DFT results

Mg2VRh5B2 (P4/mbm), neutral Rh vacancy (14-fold site), 40-atom cell, from the pure elements | PET-OMat-S (machine-learned potential) (remark: doubtful: a label or description may not fit the structure that was computed) | formation energy E_f 2.43 eV
Ta2Mo2S7Te (P3m1), neutral Mo vacancy (site 1 of 2), 36-atom cell | r2SCAN+D3(BJ) | avg. 1NN radial relaxation around the defect (+ outward, − inward) 0.043 Å | max. displacement of host atoms 0.327 Å
Na2Li2SrP2 (R-3m), (11-20) surface, 6.6 Å film | rev-vdW-DF2 | calculated minimum direct band gap 0.591 eV
Mg4PbP2As2 (P4/mmm), neutral Pb vacancy defect, 36 atoms per supercell | r2SCAN | density of electronic states g(E) within roughly 0.4 eV on either side of the Fermi level 0.510 states/eV per atom
Hf7TaC6N2 (Cm), neutral Hf vacancy defect (site 1 of 7), pure-element reservoirs, 48-atom supercell | r2SCAN-L (remark: doubtful: it includes the strain energy of another functional's geometry) | formation energy E_f 5.44 eV
TaPt2S2Se4 (Cm), neutral S-on-Se antisite (site 3 of 4), 27 atoms per supercell | optB88-vdW | density of electronic states g(E) within roughly 0.4 eV on either side of the Fermi level 0.338 states/eV per atom
EuIrSn2 (Cmcm), (001) surface, 7.5 Å thick film | r2SCAN | density of electronic states g(E) within roughly 0.2 eV on either side of the Fermi level 0.840 states/eV per atom | spin polarization around the Fermi energy 38.91 % | highest spin magnetic moment among all atomic sites 6.851 μB
Rb2NaMgF6 (I4/mmm), substitutional Ba impurity at the Rb site, sublattice concentration 1/6 | r2SCAN+D4 | density of electronic states g(E) within roughly 0.4 eV on either side of the Fermi level 1.316 states/eV per atom